MnZn (Pm-3m), (110) facet, 6.2 Å thin film; LDA; magnetic moment per atom: 1.72 Bohr magnetons per atom
WMoS₄ (Pm), two-dimensional crystal, 2 monolayers; PBE+D3(BJ) (remark: doubtful); VBM depth below vacuum: 5.35 eV
Ag₁₂In₂GaSn (I4/mmm); PBEsol; formation energy from the elements: -0.04 eV per atom
TlBiSeTe (R3m); PBEsol; unit-cell edge length a: 4.369 Å; c-axis length: 22.68 Å; crystallographic density Dx: 8.240 g/cm³; average nearest-neighbour interatomic distance: 3.057 Å; shortest interatomic distance: 2.994 Å